ωB97M-V/SMD//B3LYP-D4 predicts that the transition state in the aqueous cleavage of the P-O bond of [PH(O)2-OCH2CH3]⁻ by acid hydrolysis with H3O⁺ (3 further explicit waters, etchant at 1 mol/L, direct path with no adduct; at this point: P-O forms, P-O breaks and 2 H transfers) has a bond order (Wiberg) of the P–O linkage to the departing fragment of 0.23, a net atomic charge of the phosphorus centre from intrinsic atomic orbitals of 1.91 e, a q$_{IAO}$(leaving O) of -0.60 e and a Wiberg bond order (WBO) of the forming phosphorus–oxygen bond of 0.28.